Relaxed structures from a DFT study of these cases:
- rock-salt MgO with 2 Be for Mg in 16 formula units; lowest arrangement found, stress-free
- wurtzite MgO with 2 Be for Mg in 16 formula units; lowest arrangement found, stress-free
- wurtzite BeO; stress-free

They can include metastable forms, forms that only their symmetry keeps from distorting, and reference structures, such as a clean host or a free molecule. Many lattices were held, and may come from another functional. Learned potentials proposed many of the starting structures, and made any amorphous part.

A crystal, started in the rock salt structure (BeMg7O8), loosely relaxed in PBEsol with the lattice free:
{"group": "Cm", "cell": {"a": 8.39, "b": 11.778, "c": 7.234, "beta": 124.63}, "sites": [["Be", "2a", 0.089, 0, 0.3559], ["Be", "2a", 0.3292, 0, 0.8339], ["Mg", "2a", 0.2498, 0.5, 0.7587], ["Mg", "2a", 0.4989, 0, 0.2575], ["Mg", "4b", 0.1091, 0.1224, 0.9913], ["Mg", "4b", 0.1354, 0.3748, 0.0074], ["Mg", "4b", 0.2415, 0.2448, 0.7396], ["Mg", "4b", 0.3734, 0.1294, 0.5008], ["Mg", "4b", 0.3738, 0.3807, 0.4978], ["Mg", "4b", 0.4924, 0.2529, 0.2397], ["O", "2a", 0.2319, 0, 0.2602], ["O", "2a", 0.2381, 0.5, 0.2487], ["O", "2a", 0.483, 0, 0.7567], ["O", "2a", 0.486, 0.5, 0.7487], ["O", "4b", 0.1125, 0.3734, 0.4915], ["O", "4b", 0.1161, 0.1183, 0.4819], ["O", "4b", 0.244, 0.2493, 0.2436], ["O", "4b", 0.3607, 0.3661, 0.9815], ["O", "4b", 0.3634, 0.1134, 0.9831], ["O", "4b", 0.4928, 0.2513, 0.7419]]}
